| Compound | Case | Theory | Nearest-neighbor Ag-O distance (charge state +1) [angstrom] | off-centre displacement of the Ag atom at charge +1 [angstrom] | Nearest-neighbor Ag-O distance (charge state 0) [angstrom] | off-centre displacement of the Ag atom at charge 0 [angstrom] | Nearest-neighbor Ag-O distance (charge state -1) [angstrom] | off-centre displacement of the Ag atom at charge -1 [angstrom] |
|---|---|---|---|---|---|---|---|---|
| monoclinic zirconium(IV) oxide | Ag_Zr defect | HSE06 hybrid DFT | 1.95 | 0.29 | 1.95 | 0.29 | 1.94 | 0.74 |